First-principles data

* ScHf2Rh (space group No. 71): DFT-r2SCAN main component V_zz of the EFG tensor at Sc 2.47 ×10²¹ V/m², η_Q(Sc) 0.19, modulus of the scandium nuclear quadrupole coupling e²Qq/h 13.1 MHz, highest Sc NQR frequency 2.81 MHz, main component V_zz of the EFG tensor at Hf 17.8 ×10²¹ V/m², η_Q(Hf) 0.71
* La2ScSn2 (space group No. 127): DFT-r2SCAN main component V_zz of the EFG tensor at La 5.30 ×10²¹ V/m², η_Q(La) 0.12, modulus of the lanthanum nuclear quadrupole coupling e²Qq/h 26.4 MHz, highest La NQR frequency 5.64 MHz, main component V_zz of the EFG tensor at Sc 3.19 ×10²¹ V/m², η_Q(Sc) 0.00